Computed values

amorphous SiO2 surface with an OH density of 4.1 nm⁻², tricarbonyl(1,3-cyclohexadiene)ruthenium adsorbed on a full inhibitor layer of butylphosphonic acid (bound by BuPO3H2 + OH* → PC4H10O3* + H2O; 3.4 per nm²), A = 1.45 nm², P = 10 Pa by transition-state theory on HSE06-D3(BJ)//r2SCAN+rVV10 (remark: not checked against measurements; one patch of a glass that a learned potential made; the slab has a lower form; with estimated vibrations) => base-10 logarithm of the equilibrium fractional coverage of the intact adsorbate at 250 °C, without reactions -8.8
clean copper (111) surface, trichloro(cyclopentadienyl)hafnium adsorbed on a full inhibitor layer of acetylacetone (enol) (bound by Hacac → C5H7O2* + ½ H2; 2.7 per nm²), A = 1.48 nm², P = 10 Pa by transition-state theory on optB88-vdW//r2SCAN+rVV10 (remark: not checked against measurements; it binds more strongly between the inhibitors; rates may be too high at low temperature; the inhibitors move aside, over an unknown barrier; with estimated vibrations) => base-10 logarithm of the equilibrium fractional coverage of the intact adsorbate at 250 °C, without reactions -6.9
clean ruthenium (0001) surface, HfCl4 adsorbed on a full inhibitor layer of pivalic acid (bound by tBuCOOH → C5H9O2* + ½ H2; 3.8 per nm²), A = 1.57 nm², P = 10 Pa by transition-state theory on rev-vdW-DF2//r2SCAN+rVV10 (remark: not checked against measurements; with estimated vibrations) => base-10 logarithm of the equilibrium fractional coverage of the intact adsorbate at 250 °C, without reactions -9.3
hydroxylated monoclinic ZrO2(-111), with 4.5 bridging OH per nm², tetrakis(dimethylamido)hafnium adsorbed on a full inhibitor layer of (dimethylamino)trimethylsilane (bound by SiMe3(NMe2) + H* → SiC3H9* + C2H7N; 3.0 per nm²), 1.33 nm² cell, gas at 10 Pa by transition-state theory on ωB97M-V//r2SCAN+rVV10 (remark: not checked against measurements; with estimated vibrations) => base-10 logarithm of the equilibrium fractional coverage of the intact adsorbate at 250 °C, without reactions -8.6
bare Mo(110), Mo(CO)6 adsorbed on a full inhibitor layer of 1-octanethiol (bound by OctSH → C8H17S* + ½ H2; 5.9 per nm²), less one molecule per cell,, 1.54 nm² cell, gas at 10 Pa by transition-state theory on r2SCAN+rVV10 (remark: not checked against measurements; the reference layer relaxed to a lower form; with estimated vibrations) => base-10 logarithm of the equilibrium fractional coverage of the intact adsorbate at 250 °C, without reactions -9.2
TiN(111), with a full layer of O in the places of the next N, and H on one O in three, MoF6 adsorbed, 0.93 nm² cell, gas at 10 Pa by transition-state theory on rev-vdW-DF2//r2SCAN+rVV10 (remark: not checked against measurements; includes a rearrangement of the surface) => base-10 logarithm of the equilibrium fractional coverage of the intact adsorbate at 250 °C, without reactions -0.1
amorphous InGaZnO4 surface with an OH density of 6.9 nm⁻², butanethiol adsorbed, A = 1.16 nm², P = 10 Pa by transition-state theory on HSE06-D3(BJ)//r2SCAN+rVV10 (remark: not checked against measurements; one patch of a glass that a learned potential made; the slab has a lower form) => base-10 logarithm of the equilibrium fractional coverage of the intact adsorbate at 250 °C, without reactions -5.2
amorphous HfO2 surface with an OH density of 6.7 nm⁻², HfI4 adsorbed on a full inhibitor layer of bis(dimethylamino)dimethylsilane (bound by SiMe2(NMe2)2 + H* → SiC4H12N* + C2H7N; 1.7 per nm²), A = 1.19 nm², P = 10 Pa by transition-state theory on r2SCAN+rVV10 (remark: not checked against measurements; one patch of a glass that a learned potential made; with estimated vibrations) => base-10 logarithm of the equilibrium fractional coverage of the intact adsorbate at 250 °C, without reactions -9.1